Within PBE0-D3(BJ) on r2SCAN+rVV10 geometries, the reaction Si-N + HF → Si-F + H-N of one molecule with one Si-N bond in amorphous Si36N22C28H54 (SiCN:H, [H] = 39 at.%) (at one 1.73 Å bond picked as typical, with the attacked Si bonded to 1 H and 3 N, and the leaving N to 3 Si at angles of 100° and 131° to the bond) (remark: the glass is a bond-switching model) is found to have a calculated zone-center band gap of the bare supercell before adding the molecule of 5.67 eV and a calculated Γ–Γ gap of the periodic cell at the reactant-complex geometry of 5.69 eV. The reaction Zr-O + H2 → Zr-H + H-O of one molecule with one Zr-O bond in ZrO2 in non-crystalline form (at one 2.02 Å bond picked as typical, with the attacked Zr bonded to 7 O, and the leaving O to 3 Zr at angles of 107° and 145° to the bond) was studied in r2SCAN+rVV10 (remark: a learned potential made the glass), where its calculated zone-center band gap of the bare supercell before adding the molecule equals 4.07 eV and its calculated Γ–Γ gap of the periodic cell at the reactant-complex geometry equals 4.07 eV. Within PBE0-D3(BJ) on r2SCAN+rVV10 geometries, the reaction Al-O + H2O → Al-OH + H-O of one molecule with one Al-O bond in amorphous Al2SiO5 (at one 1.92 Å bond picked for a low transition state, with the attacked Al bonded to 5 O, and the leaving O to 3 Al at angles of 124° and 127° to the bond) (remark: a learned potential made the glass; a higher saddle may lie on the way) is found to have a calculated band gap Eg at Γ for the transition structure of 6.71 eV. The reaction Al-O + NH3 → Al-NH2 + H-O of one molecule with one Al-O bond in amorphous Zr2Al2O7 (at one 1.85 Å bond picked for a low transition state, with the attacked Al bonded to 5 O, and the leaving O to 1 Al and 3 Zr at angles of 91°, 101° and 110° to the bond) was studied in PBE0-D3(BJ) on r2SCAN+rVV10 geometries (remark: a learned potential made the glass), where its calculated zone-center band gap of the bare supercell before adding the molecule equals 5.81 eV and its calculated Γ–Γ gap of the periodic cell at the reactant-complex geometry equals 5.84 eV.